{"formula": "methyl-functionalized amorphous SiO₂ (model of SiOCH) with 2.8 Si-CH₃/nm² and 1.4 OH/nm²", "case": "reaction C10H23Si* + H2 → C10H24Si + H* at a full inhibitor layer of (dimethylamino)dimethyl(octyl)silane (bound by SiMe2(nOct)(NMe2) + H* → SiC10H23* + C2H7N; 0.7 per nm²), 1.45 nm² cell, gas at 10 Pa", "xc": "transition-state theory on ωB97M-V//r2SCAN+rVV10", "remark": "r2SCAN+rVV10 missed its lab check on layers' densities and losses; one patch of a glass that a learned potential made; the slab may have a lower form", "Arrhenius activation energy of desorption of the gaseous product (250 °C) [eV]": 0.84, "log10 of the rate constant of desorption of the gaseous product in s⁻¹ (250 °C)": 10.3}
{"formula": "amorphous HfO2 with 6.7 OH per nm²", "case": "reaction OH* + OctSH → C8H17S* + H2O (OctSH = 1-octanethiol), 2.39 nm² cell, gas at 10 Pa", "xc": "transition-state theory on rev-vdW-DF2//r2SCAN+rVV10", "remark": "not checked against measurements; one patch of a glass that a learned potential made", "Arrhenius activation energy of desorption of the gaseous product (250 °C) [eV]": 0.75, "log10 of the rate constant of desorption of the gaseous product in s⁻¹ (250 °C)": 9.5}